Crystal & System & Method & Remark & Thermochemical threshold at 0 K [eV] \\
\hline
gas-phase dissociative ionization e⁻ + LuMe → Lu + CH3⁺ + 2 e⁻ & - & CCSD(T)//ωB97X-D3(BJ) & not checked against measurements; an atom's spin-orbit lowering may be too small & 12.96 \\
the gas-phase ion-pair formation e⁻ + MoCp(allyl)(CO) → Mo(allyl)(CO)⁺ + Cp⁻ + e⁻ & - & r2SCAN-D4//ωB97X-D3(BJ) & not checked against measurements; a ground state's spin is unsure & 9.27 \\
gas-phase DI channel e⁻ + SiFBr → 2e⁻ + SiF⁺ + Br & - & B2GP-PLYP-D3(BJ)//ωB97X-D3(BJ) & not checked against measurements & 11.20 \\
polar dissociation of an isolated MnI(CO) molecule to Mn(CO)⁺ and I⁻ by electron impact & - & B2GP-PLYP-D3(BJ)//ωB97X-D3(BJ) & not checked against measurements; spin-contaminated & 6.41 \\
the gas-phase dissociative ionization e⁻ + ZnEt2(OH2) → ZnEt(OH2)⁺ + C2H5 + 2 e⁻ & - & PBE0-D3(BJ)//ωB97X-D3(BJ) & not checked against measurements & 8.23 \\
gas-phase EI fragmentation pathway RhS2 + e⁻ → RhS + S⁺ + 2e⁻ & - & B2GP-PLYP-D3(BJ)//ωB97X-D3(BJ) & not checked against measurements; a ground state's spin is unsure; a species has a lower, rearranged form & 13.66 \\
gas-phase dissociative electron attachment e⁻ + iPrCpH → C7H9⁻ (SMILES C[CH]C1=CC=CC1) + CH3 & parent molecule: 1-isopropylcyclopentadiene & r2SCAN-D4//ωB97X-D3(BJ) & not checked against measurements & 2.02 \\
gas-phase dissociative ionization e⁻ + SiMe2(OSiH3) → SiMe2⁺ + SiH3O + 2 e⁻ & - & CCSD(T)//ωB97X-D3(BJ) & not checked against measurements & 12.43 \\
the gas-phase ion-pair formation e⁻ + HfCpMe3 → HfMe3⁺ + Cp⁻ + e⁻ & - & r2SCAN-D4//ωB97X-D3(BJ) & not checked against measurements & 8.98 \\
gas-phase electron-impact dissociative ionization GaH3(OH2) + e⁻ → H2O⁺ + GaH3 + 2e⁻ & - & B2GP-PLYP-D3(BJ)//ωB97X-D3(BJ) & not checked against measurements & 12.94 \\
gas-phase dissociative ionization e⁻ + BMe3(NH3) → BMe3 + NH3⁺ + 2 e⁻ & - & r2SCAN-D4//ωB97X-D3(BJ) & not checked against measurements & 10.46 \\
the gas-phase dissociative electron attachment e⁻ + CH2Cl → CH2 + Cl⁻ & - & PBE0-D3(BJ)//ωB97X-D3(BJ) & not checked against measurements & 0.60 \\
loss of neutral Mg(O2CH) on electron ionization of gaseous Mg(O2CH)2 to leave a rearranged O2CH⁺ cation and 2 free electrons & - & PBE0-D3(BJ)//ωB97X-D3(BJ) & not checked against measurements & 13.01 \\
gas-phase dipolar dissociation e⁻ + Ge(SiH3)4 → Ge(SiH3)3⁻ + SiH3⁺ + e⁻ & - & B2GP-PLYP-D3(BJ)//ωB97X-D3(BJ) & not checked against measurements & 8.57 \\
dissociation of an isolated PtI2 molecule into PtI and I⁻ upon capture of a free electron & - & B2GP-PLYP-D3(BJ)//ωB97X-D3(BJ) & not checked against measurements & -0.31 \\
gas-phase dissociative ionization e⁻ + SnMe2(SiH3) → SnMe2⁺ + SiH3 + 2 e⁻ & - & ωB97M-V//ωB97X-D3(BJ) & not checked against measurements & 9.31 \\